Simulation summary

compound & space group & functional & product of resistivity and electron mean free path along the least favourable axis [×10⁻¹⁶ Ω m²] \\
\hline
GaAuV & C2/m & r²SCAN & 39.0 \\
Al$_7$Cu$_4$Mg$_3$ & C2/m & r²SCAN & 17.8 \\
LaZn2AlGe & P4/nmm & r²SCAN & 36.7 \\
YSr$_3$Se$_4$ & Cmmm & r2SCAN+rVV10 & 36.5 \\